Calculated properties

In the lab, bulk Se0.5Te0.5 (alloy, P3121) shows an optical gap of 0.75 eV (approximate, nominal composition, optical absorption).
Q: What does r2SCAN give for the (001) facet of TeSe (space group P212121, #19) (11.2 Å thin film)?
A: The calculated smallest direct gap is 0.792 eV.

Task: estimate the HSE06 result for SnTa4C2P (space group P-6m2, #187) (remark: doubtful: it includes the strain energy of another functional's geometry).
Answer: heat of formation -0.68 eV per atom

Q: What does r²SCAN-L give for Ir substituting for Pt in WPt2 (space group Immm) (1 in 18) (remark: doubtful: it includes the strain energy of another functional's geometry)?
A: The substitutional energy is 0.03 eV.

Task: estimate the DD-r²SCANH result for an Ir-on-Ti substitution in ilmenite TiNiO3 (substituted fraction x = 1/8) (remark: not the ground state; doubtful).
Answer: calculated maximum bandgap in the neighbourhood of the Fermi energy 1.861 eV and calculated HOMO-LUMO energy gap ΔEHL 0.000 eV